Simulation summary

[G0W0@r2SCAN (with r2SCAN's spin-orbit coupling added)] Hf2TiO6 in #14: computed smallest direct gap from G0W0 with spin-orbit coupling = 5.23 eV, computed direct QP gap minus fundamental QP gap (G_0W_0, SOC included) = 0.02 eV
[G0W0@r2SCAN (with r2SCAN's spin-orbit coupling added)] LiTi4Ru6SnSb3 in #160: computed smallest direct gap from G0W0 with spin-orbit coupling = 0.96 eV, computed direct QP gap minus fundamental QP gap (G_0W_0, SOC included) = 0.31 eV